Calculated properties

a-B₂O₃–CaO (37.9 mol% B₂O₃, 62.1 mol% CaO)
functional: r2SCAN+rVV10
remark: a learned potential made the glass
density: 2.700 g/cm³
Young's modulus: 68.5 GPa
mean coordination of the cations: 4.73
mean bond length: 2.027 Å
formation energy: -2.97 eV/atom